First-principles data

baddeleyite-type HfO2, V_O–V_O, charge +1, spin 1/2, on the O site with 4 Hf at a mean 2.20 Å and the O site with 3 Hf at a mean 2.08 Å, about C1 symmetry, nucleus: Hf with 5 O at 2.02 to 2.16 Å, 4.06 Å from the atom with the most spin / r2SCAN on HSE06 geometries / Voronoi atomic spin population ρ 0.135 electrons
clean Si(001)-(2×1) surface with rebonded SB step edges, reaction SiH3CH3(g) → SiH2CH3* + H* (dissociative adsorption) at the two atoms of the upper terrace's last dimer (bare Si and bare Si), cell cross-section 4.73 nm² parallel to the surface / rev-vdW-DF2//r2SCAN+rVV10 (remark: not checked against measurements; a structure isn't fully relaxed; the steps were kept buckled, though a level form with spins is lower in some methods) / adsorption energy before reaction (negative if bound) -0.37 eV
bare amorphous InGaZnO4, C atom (in C6H16NSi; bonded to H, 2 C and N; one of 2 alike) of reacted SiH3(NiPr2) (split into C6H16NSi (on Ga and O) and H (on Zn)), coverage 0.86 per nm² / r2SCAN+rVV10 (remark: one small patch, and a learned potential made the glass; other products may be lower) / C–H bond length 1.09 Å / C–C bond length 1.52 Å / C–N bond length 1.54 Å / z coordinate relative to the highest non-hydrogen atom of the slab without adsorbate 0.3 Å
amorphous SiO2 with 4.1 OH per nm², reaction O-[C4H12NSi]* + WCl5 → O-WCl4* + [C4H12NSi]Cl at a full inhibitor layer of bis(dimethylamino)dimethylsilane (bound by SiMe2(NMe2)2 + H* → SiC4H12N* + C2H7N; 2.1 per nm²), 1.45 nm² cell / r2SCAN+rVV10 (remark: not checked against measurements; one patch of a glass that a learned potential made; the slab has a lower form) / ΔETS (vs. separated reactants) 1.86 eV / energy barrier with respect to the adsorbed state 2.97 eV / energy of the adsorbed products relative to the separated reactants 0.22 eV / ΔE_rxn (separated reactants → separated products) 0.21 eV
WSi2 (amorphous), spin-degenerate calculation / r2SCAN meta-GGA (remark: not checked against measurements; a learned potential made the glass; rough, from one cell) / bulk modulus 180 GPa
single Sn atom on suspended single-layer GaSe with one V_Se in the top face / RPBE on r2SCAN+rVV10 geometries (remark: not checked against measurements; may not be converged; assumes that the spin changes freely) / through-sheet diffusion barrier from the deepest site 2.11 eV
Ru [Fm-3m, cubic] / RPBE / cell parameter a 3.829 Å
GaN (P63mc) with Zn on 1.39% of the Ga sites (6.1×10²⁰ cm⁻³), periodic array of neutral dopants, at the undoped r2SCAN lattice, no spin-orbit coupling / TASK on r2SCAN geometries (remark: not checked against measurements) / Fermi level depth below the valence band maximum (undoped host, rigid-band approximation, same hole concentration) 0.106 eV / Fermi-level density of states N(EF) for the same number of holes in rigid host bands 9.2e+21 per eV per cm³
single In adatom on a freestanding 1T-SnS2 monolayer / rev-vdW-DF2 (remark: such values missed their lab check) / (+2/+1) level relative to the valence band maximum -0.98 eV / (+2/+1) level's depth below the conduction band minimum 2.46 eV / position of the +2/+1 defect transition level relative to E_vac -7.92 eV
elementary step BH2* + * → BH* + H* on Cu(111) / harmonic transition-state theory on optB88-vdW//rev-vdW-DF2 (remark: the same calculation in rev-vdW-DF2 missed its lab check on barriers) / log10 k_fwd (s⁻¹) at 200 °C 7.8 / log10 k_fwd (s⁻¹) at 300 °C 8.7 / log10 k_fwd (s⁻¹) at 400 °C 9.3 / 300 °C reverse rate constant per site at unit coverages, log10(k/s⁻¹) 11.0
pristine (010) facet of Pnma NiSi (smallest lattice constant b), C atom (in CH3; bonded to 3 H, and to Si of the surface; 1.5 Å above the adsorbate-free surface's top heavy atom) of reacted GaMe3 (split into CH3Ga (on Ni and Si) and 2 × CH3 (on Si)), surface concentration Γ = 0.89 nm⁻² / r2SCAN ΔSCF on r2SCAN+rVV10 geometries (remark: its lab check passed, but had no case like this; the thin slab distorts; the surface is metastable, as it has a lower form; other products may be lower) / EB(C 1s) (EF = 0, calibrated to one experimental line) 283.71 eV
surface reaction NH3_ads → NH2_ads + H_ads on Mo(110) with 1.1 × 10¹⁴ cm⁻² of preadsorbed C6H6, 1.75 nm² of surface per periodic cell / rev-vdW-DF2 / N-H bond length in the transition state (breaking bond) 1.32 Å / absolute value of the transition-state imaginary frequency, frozen slab 1278 cm^-1 / q_Bader(ads) at the TS -0.34 e / ZPE difference between transition state and initial state -0.19 eV
gaseous NbS2⁻, triplet, anion of: niobium disulfide / ωB97X-D3(BJ) / mode 1 harmonic frequency (3 modes sorted low to high) 123 cm^-1 / mode 2 harmonic frequency (3 modes sorted low to high) 512 cm^-1 / mode 3 harmonic frequency (3 modes sorted low to high) 522 cm^-1
structurally reorganized variant of NH2- and NH-bearing amorphous Si3N4, recoil ejection of NH2 from the surface, NH2 launched as a whole along the outward normal, its N having 1 bond to surface Si and lying 0.75 Å below the outermost atom, 1.16 nm² surface cell, T = 0 K / r2SCAN molecular dynamics (remark: not checked against measurements; a learned potential made the glass; the threshold for a recoil of one of its atoms alone could be quite different) / energy threshold for recoil-induced ejection (E_thr) 5.91 eV / recoil threshold energy normalised by the frozen-atom removal energy 1.19
freestanding corundum-type Al2O3 (α phase, R-3c) nanosheet with (0001) faces and a thickness of 8 cation layers, Miller indices refer to a 4.8 × 4.8 × 13.0 Å cell, 1 O per 20 Å² cell on each surface replaced by 2 F each / r2SCAN on r2SCAN+rVV10 geometries (remark: not checked against measurements) / surface energy γ (mean of both faces, relative to the crystal and free HF and H2O at 0 K) 0.0 J m-2 / energy relative to the bulk α (corundum, R-3c) phase and free HF and H2O at 0 K -1.3 meV per cation / energy of the exchange reaction between the bare film and HF, evolving H2O, per O replaced by 2 F (negative if exothermic) -2.349 eV / absolute value of the vacuum-level discontinuity across the film 0.00 eV
4H-CSi, Rh_Si defect, site 2b, first coordination shell 4 × C, average site–C distance 1.89 Å / HSE06 hybrid DFT / ZPL (h⁺ capture at q = 0) 1.58 eV / reorganization energy for hole capture by the q = 0 defect 0.33 eV / avg. phonon energy (h⁺ capture at q = 0) 86 meV / lower bound to the Huang-Rhys S factor for hole capture at a centre in charge state 0 3.8 / classical energy barrier for hole capture by multiphonon emission at charge 0 1.18 eV / peak photon energy emitted if hole capture by the 0 charge state is radiative 1.25 eV
adlayer of iPr-dad on Co/Si-terminated CoSi(100), 1.56 nm² cell, iPr-dad: 1,4-diisopropyl-1,4-diazabutadiene / rev-vdW-DF2 / work function of the adsorbate-covered surface at 0.6 per nm² 3.91 eV / Bader net charge per adsorbed species (mean) at 0.6/nm² -1.46 e / work function of the adsorbate-covered surface at 1.3 per nm² 3.42 eV / Bader net charge per adsorbed species (mean) at 1.3/nm² -1.50 e / work function of the adsorbate-covered surface at 1.9 per nm² 3.48 eV / Bader net charge per adsorbed species (mean) at 1.9/nm² -1.36 e
clean (110)-oriented RuAl surface, surface Ru atom (bonded to 6 Al and 4 Ru, and to Cl of the adsorbate; 0.1 Å above the adsorbate-free surface's top heavy atom) beside intact adsorbed HCl, surface concentration Γ = 1.00 nm⁻² / PBEsol ΔSCF on r2SCAN+rVV10 geometries (remark: its lab check passed, but had no case like this; its calibration, in a metal, may not carry over; at best metastable, as a reacted form is lower) / EB(Ru 3d5/2) (EF = 0, calibrated to one experimental line) 278.75 eV
gas-phase oxidative addition IrCp(CO) + Si2H6 → Ir(SiH3)2Cp(CO) / PW6B95-D3(BJ) on a saddle from the learned potential OrbMol-v2 (remark: not checked against measurements; DFT didn't confirm this saddle; strong spin-orbit coupling is left out) / transition-state electronic energy relative to the separated reactants (triplet path) -23.1 kJ/mol
amorphous RuSi, melt-quenched / DFT (PBEsol) (remark: a learned potential made the glass) / density of states at the Fermi level 0.44 states/(eV atom) / energy above the Pm-3m crystal 0.275 eV/atom
Ir(111) slab, initially bare, with N surface coverage of 15.7 atoms per square nanometre, reaction N(g) → N(surface), simulation cell with a 0.76 nm² cross-section parallel to the surface / r2SCAN+rVV10 (remark: this method missed its lab check; a rebuilt layer, which a real surface needn't reach) / avg. reaction energy, zero to current coverage -4.14 eV
amorphous In-Zn oxide (In:Zn = 1:5), O atom (bonded to 4 Zn at 1.94 to 2.24 Å), defect-free, quenched sample 2 / LAK on r2SCAN geometries (remark: such values missed their lab check; a learned potential made the glass) / ¹⁷O QCC (C_Q) 2.83 MHz
bond cleavage in adsorbed MoO2Cl2 yielding MoO2Cl* + Cl* on the Mo/Si termination of tetragonal MoSi2(110) / optB88-vdW//rev-vdW-DF2 (remark: the same calculation in rev-vdW-DF2 missed its lab check; it probably has a faster way to split) / activation energy from the adsorbed reactant 0.31 eV / transition-state energy referenced to the vapor-phase reactant -3.43 eV
single adatom of Cu on W(110) with one quarter of its top-layer sites taken by Ir / transition-state theory on RPBE with r2SCAN+rVV10's prefactor (remark: not checked against measurements; the added element's arrangement is assumed) / rate constant k_hop(25 °C) per path, easiest direction 2.1e+07 s⁻¹ / rate constant k_hop(100 °C) per path, easiest direction 2e+08 s⁻¹ / rate constant k_hop(250 °C) per path, easiest direction 2.7e+09 s⁻¹ / rate constant k_hop(400 °C) per path, easiest direction 1.2e+10 s⁻¹
clean (101)-oriented anatase-type TiO2 surface, surface Ti atom (bonded to 5 O, and to F of the adsorbate; 0.7 Å below the adsorbate-free surface's top heavy atom; one of 2 alike) beside reacted MoF6 (split into F5Mo (on O and Ti) and F (on Ti)), surface concentration Γ = 0.86 nm⁻² / r2SCAN on r2SCAN+rVV10 geometries (remark: other products may be lower) / Ti Bader charge (ground state) 2.31 e / final-state Bader charge of Ti, including the core-hole charge 2.12 e
gas-phase reaction [La(OSiMe3)3]2 → 2 La(OSiMe3)3 / PBE0-D3(BJ) (remark: not checked against measurements) / dissociation enthalpy (T = 298 K) 247.3 kJ mol⁻¹ / reaction entropy at 298 K and 1 bar 226 J/(mol K)
the aqueous oxidation of the Ge-H bond of Ge(OH)3-H by HO2⁻, 3 further explicit waters, etchant at 1 mol/L, multistep oxidation / ωB97M-V/SMD//B3LYP-D4 (remark: this method missed its lab check; probably too high, as this functional overestimates saddles with a long O-O bond; ωB97M-V's barriers for Ge and SiGe are far above those from measured etch rates) / gas-phase electronic energy term in the Gibbs free energy barrier ΔG‡ at 25 °C 124.3 kJ mol⁻¹ / continuum solvation contribution to ΔG‡ at 25 °C -20.1 kJ mol⁻¹ / ZPE correction to the activation free energy at 25 °C -10.1 kJ mol⁻¹ / ΔH‡_thermal (25 °C, excl. ZPE) -0.2 kJ mol⁻¹ / −TΔS‡ at 25 °C 0.7 kJ mol⁻¹
amorphous Al2O3 on amorphous SiO2, O atom (bonded to 3 Al at 1.77 to 1.88 Å; 2.3 Å from the defect's centre; 3.7 Å into the amorphous Al2O3 from the interface) at interstitial H (charge -1; 2.2 Å into the amorphous Al2O3 from the interface) in a stack / r2SCAN ΔSCF on HSE06 geometries (remark: atoms' shifts narrowly missed their lab check; one small model of the interface; includes a wider rearrangement of the stack) / O 1s CLS vs. the same atom with the defect absent 0.45 eV
Ca+Ti co-substituted AlN in the zinc blende structure (cation site fractions: Ca 12.5%, Ti 12.5%), fully relaxed, single Al36Ca6Ti6N48 SQS / HSE06 on r2SCAN+rVV10 geometries (remark: not checked against measurements) / total energy difference with respect to the wurtzite phase 62.9 meV per formula unit
clean Ru(0001) surface versus an a-SiO2 surface with 4.1 OH groups per nm², initial uptake of (benzene)(1,3-cyclohexadiene)ruthenium after the inhibitor acetylacetone (enol) (100 Pa; a layer with a one-molecule gap in each cell wherever it stays), P_prec = 10 Pa / transition-state theory on r2SCAN+rVV10 (no better than guessing on published processes) (remark: this method missed its lab check on sticking probabilities; first steps on ideal surfaces, not a film's selectivity; one patch of a glass that a learned potential made; the limits are for a further step that takes 1 s or no time; the slab has a lower form; this approach missed its lab check on selectivity; uptake on Ru(0001) is rough; uptake on SiO2 may be too low) / lower bound on the base-10 logarithm of the uptake rate on Ru(0001) relative to SiO2 at 150 °C -0.7 / lower bound on the base-10 logarithm of the uptake rate on Ru(0001) relative to SiO2 at 250 °C -2.1 / lower bound on the base-10 logarithm of the uptake rate on Ru(0001) relative to SiO2 at 350 °C -1.7 / upper bound of log_10(r_Ru(0001)/r_SiO2), r = uptake rate, at 150 °C 4.2 / upper bound of log_10(r_Ru(0001)/r_SiO2), r = uptake rate, at 250 °C 7.1 / upper bound of log_10(r_Ru(0001)/r_SiO2), r = uptake rate, at 350 °C 9.0
tetragonal (P42/nmc) Hf0.5Zr0.5O2 with Gd on 12.5% of the cation sites, Ce on 6.25% of the cation sites and compensating vacancies on 3.12% of the O sites, stress-free, one quasi-random Hf13Zr13Gd4Ce2O62 cell / r2SCAN meta-GGA (remark: not checked against measurements; the tetragonal cell is distorted, and is tetragonal only on average; nearer to cubic than to tetragonal) / one third of the trace of the optical dielectric tensor 4.94
gas-phase EI fragmentation InH3 + e⁻ → [InH2]⁺ + H + 2e⁻ / CCSD(T)//ωB97X-D3(BJ) (remark: not checked against measurements) / thermochemical threshold at 0 K 9.72 eV